First-principles data

Crystal & System & Functional & Remark & Result \\
\hline
(0001) face of beta-Si₃N₄ carrying 6.0 NH₂ and 6.0 NH groups per square nanometer & etch step (*N)2ZrF2 + HF(g) → (*N)ZrF3 + *NH (HF breaking the Zr-N back bond; once the site has reacted with 1 HF; Zr in place of the reacting Si atom; the site also has a dative bond to *NH; the site also has a dative bond to *NH2), computational cell spanning 1.50 nm² in the surface plane & rev-vdW-DF2//r2SCAN+rVV10 & r2SCAN+rVV10 missed its lab check on barriers; a higher saddle may lie on the way; the saddle covers only a later part of the step; the saddle covers only part of the step; the saddle may be that of another motion & reverse activation energy 0.79 eV \\
Cl-covered GaN(0001) having three Cl atoms for each four uppermost Ga & ligand transfer Cl* + HCOOH → HCOO* + HCl, which hands HCOO to a top Ga atom (originally bonded to 3 N and 2 Cl), simulation cell with a 1.05 nm² cross-section parallel to the surface & rev-vdW-DF2//r2SCAN+rVV10 & r2SCAN+rVV10 missed its lab check on barriers; a higher saddle may lie on the way; other bonds change too; the polar slab has an unscreened field & transition-state energy relative to the adsorbed products 0.07 eV \\
clean p(2×2)-reconstructed Si(100) surface with buckled dimers & etch step (*Si)2(*SiI)SiI → the surface without it + SiI2(g) (SiI2 leaving, with its neighbour's I; once the site has reacted with 1 I2), simulation cell with a 1.18 nm² cross-section parallel to the surface & rev-vdW-DF2//r2SCAN+rVV10 & r2SCAN+rVV10 missed its lab check on barriers; for the first to leave a perfect terrace; it's only for a move to another site; the saddle may be that of another motion & reverse barrier from an intermediate 0.56 eV \\
amorphous SiO₂ surface with an OH density of 4.1 nm⁻² & reaction O-H* + SiMe3(NEt2) → O-SiMe3* + HNEt2 (first ligand exchange), cell cross-section 1.45 nm² parallel to the surface & ωB97M-V//r2SCAN+rVV10 & r2SCAN+rVV10 missed its lab check on barriers; a higher saddle may lie on the way; one patch of a glass that a learned potential made; the reference surface relaxed to a lower form; the saddle covers only a later part of the step; the saddle covers only part of the step & energy barrier of the reverse surface reaction, from adsorbed products 0.93 eV \\
otherwise H-terminated Ge(110) & reaction PH2* + H* → PH* + H2(g) (elimination from an adsorbed fragment; the group's H leaves with the other site's H) at two bonded surface atoms (Ge-PH2 and Ge-H), cell cross-section 1.36 nm² parallel to the surface & RPBE//r2SCAN+rVV10 & not checked against measurements; the path's product lies well above the lowest & energy barrier of the reverse surface reaction, from adsorbed products 0.06 eV \\
H/Ge(001)-(2×1) & reaction Ge2H6(g) + H* → GeH3* + GeH4(g) (exchange with a surface group; the molecule's Ge atom gives one of its own H atoms to the leaving group, and takes the surface's) at a surface Sn atom next to Ge, cell cross-section 2.56 nm² parallel to the surface & RPBE//r2SCAN+rVV10 & not checked against measurements; a lower path may exist; the path's product lies well above the lowest & energy barrier of the reverse surface reaction, from adsorbed products 0.69 eV \\
clean InP(110) surface & etch step *InF + F2(g) → *InF-F + F (on 1 P), where F is shared with In (F2 splitting its F-F bond; once the site has reacted with 1 F2), simulation cell with a 1.47 nm² cross-section parallel to the surface & ωB97M-V//r2SCAN+rVV10 & not checked against measurements; a barrierless path may exist; a higher saddle may lie on the way; a lower path may exist; the saddle covers only a later part of the step; the saddle covers only part of the step & reverse activation energy 0.09 eV \\
an N dangling bond (backed by two Al and one Ga) near the interface of SiO2 on the polar faces of Al0.25Ga0.75N & 0.8 Å into the Al0.25Ga0.75N from interface 2, the N face, (000-1), of Al0.25Ga0.75N against SiO2, total charge 0, reaction: N-H → bare N + H on a nearby anion & RPBE & one path at one site in one model; the end is hardly a minimum; no saddle lies above both ends; not checked against measurements & reverse activation energy 0.00 eV \\